* Tl2CdP2O7 (space group C2/c): r2SCAN shortest P–O bond length 1.51 Å, shortest Cd–O bond length 2.28 Å, shortest Tl–O bond length 2.72 Å
* SrMnN2 (space group P21/c): r2SCAN manganese 3d occupation number per atom 5.2, band center ε_3d − E_VBM of occupied Mn states -3.72 eV, nitrogen 2p occupation number per atom 4.3, band center ε_2p − E_VBM of occupied N states -4.06 eV
* Hf₆InSn (space group P4/mmm, tetragonal): r2SCAN bulk modulus B_0 113 GPa
* CLaZn (space group C2/m, monoclinic): r2SCAN mean Bader atomic volume of lanthanum 23.0 Å³, mean Bader atomic volume of zinc 22.7 Å³, mean Bader atomic volume of carbon 15.3 Å³